RuSi [Pm-3m], interstitial I, I takes a site of Si and pushes that atom out, under 1 bar each of HI and H2, if no compound forms; r2SCAN (remark: not checked against measurements; the small cell strains the interstitial, raising its energy); log10 of the equilibrium concentration of dissolved I in atoms per host atom at 100 °C: -174.7; log10 of the equilibrium concentration of dissolved I in atoms per host atom at 400 °C: -98.8; log10 of the equilibrium concentration of dissolved I in atoms per host atom at 800 °C: -63.6
dititanium nitride [#136], interstitial I (Iᵢ), under 1 bar each of HI and H2, if no compound forms; PBEsol on rescaled r²SCAN geometries (remark: not checked against measurements; the lowest interstitial has a host atom off its site, which may take a high barrier to reach; in the undisturbed crystal it would dissolve less, bind to vacancies more strongly and perhaps move faster; the small cell strains the interstitial, raising its energy); log10 of the equilibrium concentration of dissolved I in atoms per host atom at 100 °C: -91.6; log10 of the equilibrium concentration of dissolved I in atoms per host atom at 400 °C: -53.1; log10 of the equilibrium concentration of dissolved I in atoms per host atom at 800 °C: -35.2
nickel monoaluminide [#221], interstitial I (Iᵢ), I takes a site of Al and pushes that atom out, under 1 bar each of HI and H2, if no compound forms; r²SCAN+rVV10 on rescaled r²SCAN geometries (remark: not checked against measurements; the lowest interstitial has a host atom off its site, which may take a high barrier to reach; the small cell strains the interstitial, raising its energy); log10 of the equilibrium concentration of dissolved I in atoms per host atom at 100 °C: -137.8; log10 of the equilibrium concentration of dissolved I in atoms per host atom at 400 °C: -78.0; log10 of the equilibrium concentration of dissolved I in atoms per host atom at 800 °C: -50.2
TaN [P-6m2], interstitial I, I takes a site of N and pushes that atom out, under 1 bar of I2, if no compound forms; PBEsol on rescaled r²SCAN geometries (remark: not checked against measurements; the small cell strains the interstitial, raising its energy); log10 of the equilibrium concentration of dissolved I in atoms per host atom at 100 °C: -213.1; log10 of the equilibrium concentration of dissolved I in atoms per host atom at 400 °C: -120.5; log10 of the equilibrium concentration of dissolved I in atoms per host atom at 800 °C: -77.5